Simulation summary

[HSE06-D3(BJ)//r2SCAN+rVV10] Cu2O(100) with 5.6 bridging OH per 100 Å² (model for the native oxide on copper), reaction C2H5O* + H2 → EtOH + H* at a full inhibitor layer of ethanol (bound by EtOH + OH* → C2H5O* + H2O; 5.6 per nm²), 1.43 nm² cell (remark: r2SCAN+rVV10 missed its lab check on layers' densities and losses; the gaseous product is hardly bound there): energy of the adsorbed products relative to the separated reactants = 0.63 eV
[optB88-vdW//rev-vdW-DF2] the reaction CH2CH* → CH2* + CH* on Si-terminated C54-TiSi2(111) (remark: not checked against measurements): reaction energy for separately adsorbed reactants and products = 0.25 eV
[RPBE//rev-vdW-DF2] reaction cyclo[C(C(C)(CH2))CH(O)CC(C)CHCH]* → CH2C(C)CCHCHC(C)CCHO* on Ru(0001) (remark: not checked against measurements): reaction energy for separately adsorbed reactants and products = -0.74 eV
[r2SCAN on r2SCAN+rVV10 geometries] hydrogenated amorphous silicon, with 10% H (modelled as H12Si108), reaction Si-H + H2O → Si-OH + H2 of one molecule with one Si-H bond, lowest found in a search over such bonds (remark: the same calculation in r2SCAN+rVV10 missed its lab check on reaction energies; a learned potential made the glass; some cells of the glass have a lower form): E_products − E_reactants (free molecule and empty glass as reactants, byproduct removed to the gas phase) = -0.68 eV
[r2SCAN+rVV10//rev-vdW-DF2] the reaction CH2CH(CH2)O* → CH2CHCH2* + O* on Mo(110) (remark: not checked against measurements): reaction energy for separately adsorbed reactants and products = -2.00 eV
[ωB97M-V//r2SCAN+rVV10] hydroxylated monoclinic HfO2(-111), with 2.3 terminal OH and 2.3 bridging OH per nm², reaction O-Hf(C5H5)(NMe2)2* + OH → O-Hf(C5H5)(NMe2)(OH)* + NMe2 (ligand's substitution by a radical; following O-H* + HfCp(NMe2)3 → O-Hf(C5H5)(NMe2)2* + HNMe2; the grafted Hf is bonded to two O of the surface), 1.31 nm² cell (remark: not checked against measurements): reaction energy after desorption of the gaseous product, relative to the separated reactants = -2.05 eV
[HSE06-D3(BJ)//r2SCAN+rVV10] dried amorphous SiO2, with strained, exposed Si and 1.4 free OH per nm², reaction [C6H6N]* + Ru(tmm)(CO)3 → [C6H6N]Ru(tmm)(CO)2* + CO (Ru(tmm)(CO)3 = tricarbonyl(trimethylenemethane)ruthenium) at a full inhibitor layer of aniline (bound by aniline → C6H6N* + H*; 1.4 per nm²), 1.45 nm² cell (remark: not checked against measurements; one patch of a glass that a learned potential made; the slab has a lower form): energy of the adsorbed products relative to the separated reactants = 0.69 eV, overall energy change of reaction from isolated reactants to isolated products = 0.91 eV
[RPBE//rev-vdW-DF2] cleavage of adsorbed cyclo[CH(SiCl)CHCHCHCH] into adsorbed cyclopentadienyl and adsorbed SiCl on the Si-terminated NbSi2(10-12) surface (remark: not checked against measurements): reaction energy for separately adsorbed reactants and products = -0.53 eV